H solute at a Σ17 [001](410) symmetric tilt GB in fcc Cu, one solute atom per 0.79 nm²
functional: r²SCAN
remark: this method missed its lab check
E_seg,min (from a bulk Cu interstitial site, negative if bound): -0.27 eV